beta-gallia, Sn–Al complex (Sn_Ga–Al_Ga), charge +1, on the Ga site with 6 O at 1.94 to 2.07 Å, atom: Sn with 6 O at 2.01 to 2.11 Å, part of the defect by HSE06 ΔSCF on r2SCAN geometries (remark: such values missed their lab check, which had only other elements) → Sn 3d XPS chemical shift vs. Sn on the Ga site (q = +1) 0.03 eV
romarchite (tin(II) oxide), vacancy–N complex (V_O–N_O), charge +1, atom: Sn with 1 N at 2.15 Å and 2 O at 2.15 to 2.21 Å, 2.2 Å from the defect by HSE06 ΔSCF on r2SCAN geometries (remark: such values missed their lab check, which had only other elements) → binding-energy shift of the Sn 3d photoemission peak from its position in the defect-free material -0.06 eV
wurtzite gallium mononitride, Zn–Sn complex (Zn_Ga–Sn_Ga), charge 0, atom: Sn with 4 N at 2.02 to 2.05 Å, part of the defect by HSE06 ΔSCF on r2SCAN geometries (remark: such values missed their lab check, which had only other elements) → Sn 3d XPS chemical shift vs. Sn on the Ga site (q = +1) -0.50 eV
monoclinic HfO2 (P21/c), Lu on Hf's site next to Sn on Hf's site, charge -1, atom: Sn with 7 O at 2.00 to 2.52 Å, part of the defect by PBEsol ΔSCF on r2SCAN geometries (remark: such values missed their lab check, which had only other elements) → Sn 3d XPS chemical shift vs. Sn on the Hf site (q = 0) -0.25 eV